Computed values

gaseous MoO2Cl2(OMe2) (name: dichloro(dimethyl ether)dioxomolybdenum) was studied in binary-encounter-Bethe (BEB) theory on Hartree-Fock orbitals with an ωB97M-V threshold (remark: not checked against measurements), where its total electron ionization cross section at 12 eV equals 0.0890 Å².

Within PBEsol on r2SCAN geometries, Au migration by the vacancy mechanism in IrSi in Pnma (on Ir's site, paired with a vacancy of Ir, axes b < a < c) (remark: not checked against measurements; an upper bound; activation energies built on it missed their lab check) is found to have a migration barrier Em (∥ [010]) of 3.22 eV, an in-plane (001) migration barrier, upper bound of 3.43 eV, an Em (3D), upper bound of 3.44 eV and an E_saddle,max (solute hops) − E_min (solute–vacancy pair) of 2.77 eV.

*CoH(PF3)4 decomposition to *CoH(PF3)3 + *PF3 over the Si-terminated (111) facet of CoSi2 already covered by 8.1 H adatoms per nm² (lateral cell area: 1.49 nm²) was studied in harmonic transition-state theory on RPBE//rev-vdW-DF2 (remark: the layer has a lower arrangement that the search missed; only an estimate, as no saddle converged; may be too fast, as any rise to the separated fragments isn't counted; the reactant is unbound in this method, so this means little), where its log10 of the forward rate coefficient in s⁻¹ at 200 °C equals -12.2, its log10 of the forward rate coefficient in s⁻¹ at 300 °C equals -8.0 and its log10 of the forward rate coefficient in s⁻¹ at 400 °C equals -5.0.

the oxidative attack of H2SO5 in water on the Si–Si bond of SiF2-Si at a (100)-type edge of the hydrogen-terminated Si10 cage model of silicon (multi-step oxidation pathway, 3 extra explicit waters, 1 mol L⁻¹ pre-associated etchant) was studied in LC-ωPBE-D3(BJ)/SMD//B3LYP-D4 (remark: this method missed its lab check), where its ΔG‡(25 °C, largest rise from reactants or any earlier minimum) equals 95.6 kJ mol⁻¹ and its log10 k (Eyring, per bond, k in s⁻¹, 25 °C, 1 M preassociated etchant) equals -4.0.

The reaction Zr* + THF(g) → Zr(THF)* at the added Zr atom (originally bonded to 6 F) on β-ZrF4(100) with one additional formula unit of ZrF4 (A = 1.54 nm² per surface cell) was studied in ωB97M-V//r2SCAN+rVV10 (remark: not checked against measurements), where its reaction energy of ligand uptake equals -1.55 eV.

The reaction O-H* + Sn(NMe2)4 → O-Sn(NMe2)3* + HNMe2 (first ligand exchange) on monoclinic HfO2(-111) surface, hydroxylated to 2.3 terminal OH nm⁻² and 2.3 bridging OH nm⁻², with 2.3 H2O nm⁻² (lateral cell area of 1.31 nm²) was studied in r2SCAN+rVV10 (remark: this method missed its lab check on barriers; a barrierless path may exist; the path ends above the lowest product, and the step's own rise may be far lower), where its energetic span δE, max(Ej − Ei) with state j after state i, desorption included equals 1.16 eV.

Within PBEsol ΔSCF on r2SCAN+rVV10 geometries, an N atom (in C8H22HfN3; bonded to 2 C and Hf; one of 2 alike) of the adsorbed product of the step O-Hf(NEt2)3* + NH3 → O-Hf(NH2)(NEt2)2* + HNEt2 (earlier: Hf(NEt2)4 binds at O-H and loses NEt2 as HNEt2) on SiO2(101) (α-cristobalite, single SiOH: 4.9 nm⁻²) (adsorbate coverage of 0.61 per nm²) (remark: not checked against measurements; the product may have lower forms) is found to have a core-level N 1s binding-energy shift relative to N bonded to 2 C and Hf in gaseous Hf(NEt2)4 of 0.15 eV.

H_i–H_i in ZnTe in F-43m (charge 0, nearly D2d symmetry, local vibrational mode: the 3rd highest of 4, mainly a rattling of the whole H2 molecule) was studied in PBEsol at r2SCAN's lattice, where its harmonic mode frequency ω (64-site supercell, Brillouin zone sampled at one point) equals 500 cm⁻¹.